Simulation summary

compound & symmetry & case & method & remark & result & experiment \\
\hline
PtNi3Si4 & Cmc21 & +1.6% uniaxial strain along [010] & GFN1-xTB (tight binding) & doubtful: it relaxed to a cell whose proportions differ from the given one's by over 8% & volume 14.6 Å³ per atom & - \\
Bi & Im-3m & at 0.5 GPa & WC & - & bulk modulus 63 GPa & Bi (R-3m) at ambient pressure: bulk modulus = 30.973 GPa (298 K, isothermal) \\
ZnGePAs & I2$_1$2$_1$2$_1$, No. 24 & +2% [010] uniaxial strain & LDA & - & theoretical band gap 0.28 eV & - \\
hafnia (HfO$_2$) & Pbcn, No. 60 & - & r2SCAN+rVV10 & - & theoretical smallest direct gap 5.335 eV & HfO2 (phase not stated): smallest direct gap = 5.9 eV \\